We ran PBEsol+D3 on ordered Cd0.75Zn0.25Se (space group P-43m) (in the Cd3ZnS4 lattice) and found that its me* is 0.08 mₑ. When HfO5W (space group C2/m) (-0.5% uniaxial deformation along [001]) is calculated with AM05 (remark: doubtful), the me* is 1.24 mₑ. When Cl3Cs3MoO3 (space group R3) is calculated with DFT (r2SCAN) (remark: doubtful), the me* is 6.53 mₑ. We ran DFT (LDA) on Ge4H6Cl10Si4 (space group P-1) (remark: doubtful) and found that its me* is 1.81 mₑ. Measurements on Ar (Fm-3m) find an electron mass of 0.45 m_e (solid, from Wannier series of methyl iodide impurity, impurity absorption spectra). We ran r2SCAN+D3(BJ) on fcc Ar and found that its me* is 0.57 mₑ. We ran DFT (r2SCAN) on GeSiO4 (space group P-421m) (+1.6% biaxial strain in the (001) plane, other dimensions held) and found that its me* is 0.35 mₑ. When B3InN4 (space group Amm2) (-0.75% (010) biaxial strain) is calculated with mTASK, the me* is 0.40 mₑ. When SeO2 (space group P212121) (+3.6% shear strain between [100] and [001]) is calculated with HSE06+D3, the me* is 1.22 mₑ. When GaSbSe (space group Cm) is calculated with rev-vdW-DF2, the me* is 0.19 mₑ. When LiMgNaSe4Zr (space group P2/m) (-1% uniaxial deformation along [100]) is calculated with SCAN, the me* is 0.49 mₑ. We ran EV93 on C6H18SSi2 (space group C2/c) (at 6 GPa) and found that its me* is 0.92 mₑ. When FIRb (space group I4/mmm) is calculated with hybrid DFT (HSE06), the me* is 0.84 mₑ. When Al7As6P (space group R3m) (-1% (0001) biaxial strain) is calculated with DFT (r2SCAN), the me* is 0.32 mₑ. When NaSbO3 (space group Cmcm) (-2% uniaxial strain along [010]) is calculated with DFT (r2SCAN), the me* is 0.44 mₑ. We ran DFT (LDA) on Br2Cl2In2Pb (space group C2/m) (+1.2% (001) biaxial strain) and found that its me* is 0.54 mₑ. We ran DFT (LDA) on Pb3Cl4Br2 (space group P-3m1) and found that its me* is 0.42 mₑ.